{"formula": "V2Si2O7", "sg": "P-1", "case": "u: 4.6, j: 0.5, bands: r2scan, kelvin: 600", "xc": "r2SCAN+DMFT on the frontier bands at 600 K with U = 4.6 eV and J = 0.5 eV, paramagnetic", "PM-phase bandgap Eg with the frontier bands treated in DMFT [eV]": 2.96, "screened local moment along a single axis in paramagnetic frontier-band DMFT [μ_B]": 2}
{"formula": "SrRuO4", "sg": "I41/a", "case": "bands: r2scan, kelvin: 600", "xc": "r2SCAN+DMFT on the frontier bands at 600 K, paramagnetic", "PM-phase bandgap Eg with the frontier bands treated in DMFT [eV]": 3.6, "screened local moment along a single axis in paramagnetic frontier-band DMFT [μ_B]": 2}
{"formula": "CaMoO3", "sg": "Pnma", "case": "bands: r2scan, kelvin: 600", "xc": "r2SCAN+DMFT on the frontier bands at 600 K, paramagnetic", "PM-phase bandgap Eg with the frontier bands treated in DMFT [eV]": 0.0}
{"formula": "Mg2RuO4", "sg": "P4122", "case": "bands: r2scan, kelvin: 600", "xc": "r2SCAN+DMFT on the frontier bands at 600 K, paramagnetic", "PM-phase bandgap Eg with the frontier bands treated in DMFT [eV]": 1.6, "screened local moment along a single axis in paramagnetic frontier-band DMFT [μ_B]": 2}